{"compound": "GeSeSn₄Te₄", "space_group": "R3m", "system": "(112̄0) surface, 8.7 Å thick film", "method": "DFT (PBEsol)", "valence band maximum below the vacuum level [eV]": 4.6}
{"compound": "Al₃In₃N₈Y₂", "space_group": "R3̄m", "method": "PW91", "formation energy from the elements [eV per atom]": -0.8}
{"compound": "PtRu₃", "space_group": "Imm2", "method": "SevenNet-0 (machine-learned potential)", "mixing energy relative to Ru and Pt in the P63/mmc structure [meV/atom]": 8.027}
{"compound": "S₄TaZr", "space_group": "P2/m", "system": "neutral Va_{Ta} center, supercell size: 24 atoms, reference: pure elements", "method": "r2SCAN+D3(BJ)", "defect formation enthalpy ΔHf [eV]": 4.5}
{"compound": "Ga3AlP2As2", "space_group": "Cm", "method": "DFT (PBEsol)", "volume per atom [Å³/atom]": 21}
{"compound": "A15 Mo3Si", "space_group": "Pm-3n", "system": "Zn substituting for Si, 1 in 8", "method": "DFT (PBE)", "average DOS within approximately ±0.4 eV of the Fermi level [states/eV per atom]": 0.492}
{"compound": "HfS₂ (hafnium disulphide)", "system": "freestanding sheet", "method": "DFT (PBE)", "valence band maximum below the vacuum level [eV]": 6.4}
{"compound": "half-Heusler CoSbZr", "space_group": "F4̄3m", "system": "(110) surface, 8.6 Å thick film", "method": "MACE-MPA-0 (machine-learned potential)", "surface energy σ [J m⁻²]": 1.5}
{"compound": "Mg₃SSeTe", "space_group": "Imm2", "system": "(100) surface, 10.7 Å thick film", "method": "PBE+D3(BJ)", "valence band maximum below the vacuum level [eV]": 5.4}
{"compound": "C₃HfNbTa", "space_group": "Imm2", "system": "(010) surface, 9.0 Å thick film", "method": "PET-OMAD-S (machine-learned potential)", "surface energy σ [J m⁻²]": 1.7}
{"compound": "Ta3Nb2VN6", "space_group": "P-6", "method": "DFT (PBE)", "density ρ [g/cc]": 10.67, "average nearest-neighbor distance [Å]": 2.074, "unit cell dimension a [Å]": 5.191, "cell length c [Å]": 5.758, "mean nearest-neighbour (NN) distance of niobium for a coordination number of 6 [Å]": 2.152, "mean nearest-neighbour (NN) distance of vanadium for a coordination number of 6 [Å]": 2.130}
{"compound": "Al₄MgO₈Zn", "space_group": "F4̄3m", "system": "neutral Zn_{Al} center, 28 atoms per supercell", "method": "DFT (PBEsol)", "mean radial displacement of the defect's first coordination shell (positive outward) [Å]": 0.107, "maximum displacement of a host atom from its unrelaxed position [Å]": 0.125}